compound  space group  theory  result
Ba₂Au₂Ag₂Sn₃Ge  C2, No. 5  DFT-PBEsol  energy of formation -0.52 eV per atom
Fe₂Al₃  I4/mmm, No. 139  DFT-PBEsol  density of states within about 0.4 eV of the Fermi level 0.920 states/eV per atom; spin polarisation near the Fermi level -10.43 %; largest spin moment on one atom 0.102 μB